Computed values

With SevenNet-0 (machine-learned potential), we obtain for Cr2AlInSe6 (Cm) (remark: doubtful: it includes the strain energy of another functional's geometry) a mixing enthalpy with respect to Cmc21 CrAlSe$_3$ and Cmc21 CrInSe$_3$ of 10.53 meV/atom.